Calculated properties

Within HSE06+BSE, Pb2H2O2ClBr (P3m1) is found to have a reflectivity at 589 nm of 17.26 % and an index of refraction at 589 nm of 2.421.
Within CAM-B3LYP, Cd2Zn2SeTe3 (R3m) (superlattice period 4 + 4) is found to have a reflectivity at 589 nm of 17.09 %, an index of refraction at 589 nm of 2.409, an extinction coefficient κ (λ = 589 nm) of 0.000, an index of refraction at 193 nm of 3.129 and an extinction coefficient κ (λ = 193 nm) of 1.228.
CrC (P6_3/mmc) was studied in r²SCAN-L, where its reflectivity at 589 nm equals 53.10 %, its index of refraction at 589 nm equals 3.534, its extinction coefficient κ (λ = 589 nm) equals 3.095, its index of refraction at 193 nm equals 2.080 and its extinction coefficient κ (λ = 193 nm) equals 2.819.
Within r²SCAN, SnIr2Ge (P-3m1) (superlattice period 4 + 4) is found to have a reflectivity at 589 nm of 61.35 %, an index of refraction at 589 nm of 2.166, an extinction coefficient κ (λ = 589 nm) of 3.520, an index of refraction at 193 nm of 1.878 and an extinction coefficient κ (λ = 193 nm) of 2.585.
ZnHg3SeSTe2 (P3m1) (superlattice period 1 + 1) was studied in SCAN, where its reflectivity at 589 nm equals 30.61 %, its index of refraction at 589 nm equals 3.331, its extinction coefficient κ (λ = 589 nm) equals 0.667, its index of refraction at 193 nm equals 1.758 and its extinction coefficient κ (λ = 193 nm) equals 2.044.
Within GGA-PBEsol, ZnRu2V (Fm-3m) is found to have a reflectivity at 589 nm of 67.31 % and an index of refraction at 193 nm of 0.873.
Ni2VHfGe2 (Pmm2) (superlattice period 1 + 1) was studied in GGA-PBEsol, where its reflectivity at 589 nm equals 50.98 %, its index of refraction at 589 nm equals 3.749, its index of refraction at 193 nm equals 1.688 and its extinction coefficient κ (λ = 193 nm) equals 2.286.
Ag2Ca (P6/mmm) was studied in r²SCAN, where its reflectivity at 589 nm equals 62.91 %, its index of refraction at 589 nm equals 1.705, its extinction coefficient κ (λ = 589 nm) equals 3.327, its index of refraction at 193 nm equals 1.173 and its extinction coefficient κ (λ = 193 nm) equals 1.435.
Within SCAN+rVV10, GaAlTa6 (Amm2) (superlattice period 1 + 1) is found to have a reflectivity at 589 nm of 56.44 %, an index of refraction at 589 nm of 3.590, an extinction coefficient κ (λ = 589 nm) of 3.449, an index of refraction at 193 nm of 1.700 and an extinction coefficient κ (λ = 193 nm) of 2.451.
TlZn2Nb (P4/mmm) was studied in revTPSS, where its reflectivity at 589 nm equals 50.22 %, its index of refraction at 589 nm equals 3.790, its extinction coefficient κ (λ = 589 nm) equals 2.740, its index of refraction at 193 nm equals 0.910 and its extinction coefficient κ (λ = 193 nm) equals 3.102.
Within r²SCAN, Zn2InGaP2O2 (Pm) (2 + 2 superlattice) is found to have a reflectivity at 589 nm of 25.36 %, an index of refraction at 589 nm of 2.932, an extinction coefficient κ (λ = 589 nm) of 0.503, an index of refraction at 193 nm of 2.057 and an extinction coefficient κ (λ = 193 nm) of 2.034.
Within SCAN+rVV10, Ru2Ni4Al2C (P4/mmm) is found to have a reflectivity at 589 nm of 57.20 %, an index of refraction at 589 nm of 2.821, an extinction coefficient κ (λ = 589 nm) of 3.430, an index of refraction at 193 nm of 2.022 and an extinction coefficient κ (λ = 193 nm) of 1.726.
Within HLE16, Ga2In2AsPSb2 (P2) (superlattice period 1 + 1) is found to have a reflectivity at 589 nm of 33.06 %, an index of refraction at 589 nm of 3.355, an extinction coefficient κ (λ = 589 nm) of 1.040, an index of refraction at 193 nm of 1.092 and an extinction coefficient κ (λ = 193 nm) of 2.221.
Within GGA-PBEsol, LaRuIrAsSi (P4mm) (1 + 1 superlattice) is found to have a reflectivity at 589 nm of 46.71 %, an index of refraction at 589 nm of 3.641, an extinction coefficient κ (λ = 589 nm) of 2.407, an index of refraction at 193 nm of 2.157 and an extinction coefficient κ (λ = 193 nm) of 2.187.
Within r²SCAN+rVV10, GaAlIn2Zr4 (Cmmm) (superlattice period 1 + 1) (remark: doubtful: differences from other cells or methods may come from unequal k-meshes, smearings or other settings) is found to have a reflectivity at 589 nm of 47.20 %, an index of refraction at 589 nm of 3.127, an extinction coefficient κ (λ = 589 nm) of 2.580, an index of refraction at 193 nm of 1.627 and an extinction coefficient κ (λ = 193 nm) of 2.540.
IrSnPb (P4/mmm) (2 + 2 superlattice) was studied in r²SCAN, where its reflectivity at 589 nm equals 62.11 %, its index of refraction at 589 nm equals 2.667, its extinction coefficient κ (λ = 589 nm) equals 3.835, its index of refraction at 193 nm equals 1.351 and its extinction coefficient κ (λ = 193 nm) equals 2.329.